DFT results

amorphous In-Ga-Zn oxide (In:Ga:Zn = 2:2:1), O atom (bonded to 3 In at 2.02 to 2.10 Å), defect-free, quenched sample 4 by r²SCAN with semicore states (remark: such values missed their lab check; a learned potential made the glass) => C_Q(¹⁷O) 4.28 MHz
the gas-phase dissociation SOCl → SCl + O by CCSD(T)//ωB97X-D3(BJ) (remark: not checked against measurements) => dissociation energy at 0 K 4.70 eV